Simulation summary

r2SCAN gives CsCrTe2 [R-3m] a magnetization M of 0.00 μ_B/atom.
PBE gives L21 Cu₂ZrIn a formation energy per atom of -0.24 eV/atom.
r²SCAN+D4 gives Hg₂AsI [Pmma] a ρ of 7.56 g/cm3 and a decomposition energy (negative if stable) of 5 meV per atom.
r2SCAN predicts that NaTlF₄ [I4₁/amd] has a formation energy per atom of -2.38 eV/atom.